Simulation summary

With HSE, we obtain for O vacancy with added S near the amorphous Al₂O₃/amorphous InGaZnO₄ interface (within non-crystalline Al₂O₃, 0.4 Å from interface no. 2) (remark: one site in one model; the defect moves or rebonds away from this site; includes a wider rearrangement of the stack; an unsure charge correction; its depth differs with its charge; this method missed its lab check) a transition level above valence band of amorphous InGaZnO4 (+6/+2) of 1.54 eV.